| Compound | Case | Theory | Remark | Result |
|---|---|---|---|---|
| rearranged form of amorphous HfO2 with F, then modified (added HF: 1.7 per nm²) | recoil ejection of HfF5 from the surface, kick along the outward normal to the group HfF5 as a whole with ligands that it shared with its neighbours, which has 1 Hf-O and 4 F-Hf bonds to the surface and whose Hf lies 1.84 Å below the highest atom, 1.19 nm² cell at 0 K | r²SCAN+rVV10 on r²SCAN geometries | not checked against measurements; a learned potential made the glass | ΔE for removal of neutral HfF$_5$ to infinity (all atoms frozen) 14.66 eV |
| Si(111) surface capped with one H per outermost atom and then modified by adding HCl at an areal density of 3.5 nm⁻² | recoil ejection of SiH3 from the surface, COM kick to SiH$_3$ along the outward normal, 1 Si-Si bond to slab, group's Si at depth 0.89 Å from topmost atom, A$_{cell}$ = 1.15 nm², T = 0 K | PBEsol on r²SCAN geometries | the same calculation in r2SCAN missed its lab check on differences between elements' cohesive energies | ΔE for removal of neutral SiH$_3$ to infinity (all atoms frozen) 3.19 eV |